Calculated properties

| crystal | case | functional | remark | result |
|---|---|---|---|---|
| the aqueous cleavage of the Si-N bond of Si(NH2)3-N(SiH3)2 (a cluster model of silicon nitride) by water (helped by H3PO4) | 3 further explicit waters, etchant at 1 mol/L, associative path | r2SCAN-D4/SMD//B3LYP-D4 | this method missed its lab check | Gibbs energy change from the isolated reactants to the fourth transition state (silicon–oxygen bond formation) at 25 °C -17.4 kJ mol⁻¹; Gibbs free energy of the fourth intermediate (adduct) relative to the separated reactants at 25 °C -54.1 kJ mol⁻¹; G_rel of the 5th intermediate (adduct, T = 25 °C, referenced to separated reactants) -87.6 kJ mol⁻¹; Gibbs free energy of TS6 relative to the free reactants at 25 °C (H transfer) -54.9 kJ mol⁻¹; G(Int6, adduct) − G(separated reactants) at 25 °C -54.7 kJ mol⁻¹; G(TS7) − G(separated reactants), Si–N breaks, 25 °C -27.2 kJ mol⁻¹ |
| aqueous-phase rupture of the Zr–O linkage in Zr(OH)3-OZr(OH)3, a cluster mimicking ZrO2, by a pair of HF molecules | with 3 extra waters treated explicitly, 1 mol L⁻¹ preassembled etchant, metal first coordinates the incoming group | r2SCAN-D4/SMD//B3LYP-D4 | this method missed its lab check; includes the metal's uptake of water; the metal may hold too few waters; forms with a further bridge, which can be much lower, were left out | ΔG_TS4 relative to the sum of the isolated reactants (transfer of 2 H, T = 25 °C) -129.0 kJ mol⁻¹; ΔG(I4) relative to reactants at infinite separation, bond intact, new group other than water on the metal, 25 °C -132.9 kJ mol⁻¹; free-energy difference at 25 °C (fifth transition state, with Zr–O cleavage, minus separated reactants) -126.3 kJ mol⁻¹; Gibbs free energy change from the separated reactants to the product complex at 25 °C -153.4 kJ mol⁻¹ |
| Si-O bond-breaking step in the wet etch of Si(CH3)(OH)2-OSi(OH)3 (cluster model of an organosilicate low-k dielectric) by aqueous HF2⁻ with NH4⁺ | associative route in 1 M pre-associated etchant with 3 extra explicit solvent waters | r2SCAN-D4/SMD//B3LYP-D4 | this method missed its lab check; in ωB97M-V/SMD it lies below a neighboring minimum, so is no barrier from that side | Gibbs free energy change at 25 °C on going from the separated reactants to transition state 4 (breaking of the Si-O bond) 41.2 kJ mol⁻¹ |
| breaking of the Si-N bond in a cluster model of SiCN, SiF3-NHSi(CH3)3, on reaction with OH⁻ in the aqueous phase | 3 additional explicit water molecules, 1 M etchant, associative mechanism | ωB97M-V/SMD//B3LYP-D4 | this method missed its lab check | Gibbs free energy change at 25 °C on going from the separated reactants to transition state 4 (breaking of the Si-N bond) -27.0 kJ mol⁻¹; Gibbs free energy change from the separated reactants to the product complex at 25 °C -86.8 kJ mol⁻¹ |
| Si-O hydrolysis of SiF3-OSn(OH)3(aq) by H2O (Sn silicate cluster) | in neat water with 3 additional explicit waters, associative route | ωB97M-V/SMD//B3LYP-D4 | this method missed its lab check; no saddle was found, so a constrained structure stands in for it; includes the metal's uptake of water; the metal may hold too few waters; forms with a further bridge, which can be much lower, were left out | Gibbs free energy change at 25 °C on going from the separated reactants to transition state 4 (breaking of the Si-O bond) -19.0 kJ mol⁻¹ |